Within PBEsol on HSE06 geometries, Hf on Si's site next to Hf on Si's site in β-Si3N4 (P63/m) (charge -1, spin 1/2, about C1 symmetry) is found to have a total spin population on the Hf atoms of 0.53 electrons, a total spin population on the N atoms of 0.31 electrons and a total spin population on the Si atoms of 0.16 electrons.
A complex of a Sc dopant on a Hf site and a Si dopant on a Hf site (Sc_Hf–Si_Hf) in baddeleyite-type HfO2 (q = -2, S = 1/2, approximately C1 symmetry) was studied in HSE06, where its total spin population on the Hf atoms equals 0.04 electrons, its total spin population on the O atoms equals 0.34 electrons, its total spin population on the Sc atoms equals 0.00 electrons and its total spin population on the Si atoms equals 0.61 electrons.
Within r2SCAN on HSE06 geometries, La on Zr's site next to Ta on Hf's site in HfZrO4 (Pc) (polar orthorhombic phase, Hf and Zr in alternate (001) planes, charge +1, spin 1/2, about C1 symmetry) (remark: a lower, rearranged state exists) is found to have a total spin population on the Hf atoms of -0.01 electrons, a total spin population on the La atoms of 0.03 electrons, a total spin population on the O atoms of 0.99 electrons, a total spin population on the Ta atoms of 0.00 electrons and a total spin population on the Zr atoms of -0.02 electrons.
A complex of an Y dopant on a Hf site and an Y dopant on a Hf site (Y_Hf–Y_Hf) in tetragonal HfSiO4 (I41/amd) (0 charge state, total spin 1, close to C2h) was studied in HSE06, where its total spin population on the Hf atoms equals -0.01 electrons, its total spin population on the O atoms equals 2.06 electrons, its total spin population on the Si atoms equals -0.03 electrons and its total spin population on the Y atoms equals -0.02 electrons.